beta-GaN, +3% biaxial strain in (110), no Poisson relaxation by LAK => E(ε) − E(0) 27.29 meV atom⁻¹, average in-plane stress (tensile positive) 12.40 GPa
Hf₂ZrN [Cmmm], [010] axis strained uniaxially by +1.2% by MACE-MPA-0 (machine-learned potential) => E(ε) − E(0) 1.442 meV atom⁻¹, uniaxial stress (tension positive) 2.184 GPa
TiZn₂Si [P4/mmm], -2% (001) biaxial strain by MACE-MPA-0 (machine-learned potential) => E(ε) − E(0) 8.909 meV atom⁻¹, average in-plane stress (tensile positive) -5.131 GPa
Cd₃HgSb₄As₄ [R3m], +4.5% (0001) biaxial strain by DFT-r2SCAN (remark: doubtful) => E(ε) − E(0) 23.74 meV atom⁻¹
Al₂PBi [I4̄2d], [001] axis strained uniaxially by +3% by DFT-r2SCAN => E(ε) − E(0) 4.823 meV atom⁻¹, uniaxial stress (tension positive) 2.087 GPa
Hf₂N₂S [P3̄m1], [0001] axis strained uniaxially by +0.75% by DFT-PBEsol => E(ε) − E(0) 0.499 meV atom⁻¹, uniaxial stress (tension positive) 1.733 GPa
Cd₃PBrI₂ [Pm], [010] axis strained uniaxially by -0.75% by DFT-PBEsol => E(ε) − E(0) 0.213 meV atom⁻¹, uniaxial stress (tension positive) -0.264 GPa
4H-SiC [P6₃mc], [112̄0] axis strained uniaxially by +1.6% by DFT-r2SCAN => E(ε) − E(0) 3.975 meV atom⁻¹, uniaxial stress (tension positive) 7.709 GPa
Al₂NP [R3m], -4.5% biaxial strain in (0001), no Poisson relaxation by DFT-HSE06 => E(ε) − E(0) 58.04 meV atom⁻¹, average in-plane stress (tensile positive) -15.26 GPa
GaAlAsSb [R3m], -3% biaxial strain in (0001), no Poisson relaxation by DFT-PBEsol => E(ε) − E(0) 23.17 meV atom⁻¹, average in-plane stress (tensile positive) -4.871 GPa
SiGe₉ [I4̄m2], [110] axis strained uniaxially by -1.6% by Tersoff (force field) => E(ε) − E(0) 2.070 meV atom⁻¹, uniaxial stress (tension positive) -1.838 GPa
BaHgSe₂ [Amm2], [100] axis strained uniaxially by +2% by DFT-PBEsol => E(ε) − E(0) 1.852 meV atom⁻¹, uniaxial stress (tension positive) 0.980 GPa